Simulation summary

ordered CuIn0.5Al0.5STe0.5Se0.5 in No. 1, superlattice period 2 + 2 / DFT (r2SCAN) / me* 0.15 m0
FrKAgAuTe2 in No. 156, superlattice period 1 + 1 / hybrid DFT (HSE06) (remark: doubtful: the gap is so narrow that the bands may be inverted) / me* 0.03 m0
Cs3CuAgI in No. 51, superlattice period 2 + 2 / DFT (r2SCAN) (remark: doubtful: the gap is so narrow that the bands may be inverted) / me* 0.39 m0
Al2SeSCl2 in No. 6 / PBEsol+D3 / me* 0.34 m0
ordered CuAl0.5Ga0.5O2 in No. 10, superlattice period 1 + 1 / TPSS / me* 0.57 m0
ordered Cd0.5Zn0.25Hg0.25S in No. 7, superlattice period 2 + 2 / DFT (LDA) / me* 0.09 m0
rutile-type zirconium dioxide / hybrid DFT (HSE06) (remark: doubtful) / me* 0.79 m0
GdAsO4 in I41/amd / optB88-vdW+U+SOC / me* 0.45 m0
CsScTe2 in No. 166 / DFT (r2SCAN) / me* 0.59 m0
Hf2SiGeO8 in P2/c, 2 + 2 superlattice / hybrid DFT (HSE06) / me* 0.60 m0
MgAl2Se2S2 in No. 5, superlattice period 1 + 1 / DFT (r2SCAN) / me* 0.44 m0
LuBiO4 in No. 15 / DFT (r2SCAN) / me* 0.29 m0
ordered IrSnSe0.5S0.5 in No. 7, superlattice period 2 + 2 / AM05 / me* 2.05 m0
Ti2Ru3BiSb in No. 160, superlattice period 1 + 1 / BLYP / me* 0.67 m0
KTaO3 in Pm-3m / DFT (r2SCAN) (remark: doubtful: two programs disagree under PBEsol) / me* 0.42 m0 [expt.: electron mass 0.8 m_e (perovskite, density-of-states, Seebeck coefficient)]
LiNaTaNbSe6 in Cm, 1 + 1 superlattice / DFT (r2SCAN) / me* 0.78 m0
Ga2AsP in Pca21, 2 + 2 superlattice / r2SCAN-L / me* 0.18 m0
ScSbIn2O6 in R3, 1 + 1 superlattice / mBJ (remark: doubtful) / me* 3.07 m0
Al2SeSBr2 in No. 6 / rev-vdW-DF2 / me* 0.26 m0
RbTlF2 in No. 59, superlattice period 2 + 2 / DFT (LDA) (remark: doubtful) / me* 0.55 m0
α-silver gallium oxide / DFT (r2SCAN) / me* 0.35 m0
YScTa2Ir4Sb4 in No. 6, superlattice period 1 + 1 / DFT (PBEsol) / me* 0.62 m0
ordered CuIn0.5Ga0.5O2 in No. 166, superlattice period 1 + 1 / DFT (r2SCAN) / me* 0.48 m0
FrKAg2Te2 in No. 164 / HSEsol / me* 0.12 m0
Ba2HFI2 in No. 115, superlattice period 1 + 1 / GLLB-SC / me* 0.49 m0
SrLiCuO2 in Imma, 1 + 1 superlattice / optB88-vdW / me* 0.88 m0
Ga4Se4TeS in Imm2, 1 + 1 superlattice / DFT (LDA) / me* 0.18 m0
B2AsP in P-4m2, 4 + 4 superlattice / DFT (PBEsol) / me* 0.35 m0
ordered Cs0.75Rb0.25SnSb in No. 8 / DFT (r2SCAN) / me* 0.16 m0
CdInSbSe in No. 160 / MVS / me* 0.14 m0
ordered AgAl0.5Ga0.5S2 in No. 17, superlattice period 2 + 2 / SCAN / me* 0.21 m0
ordered BaZn0.5Hg0.5O2 in No. 10, superlattice period 1 + 1 / mBEEF / me* 0.69 m0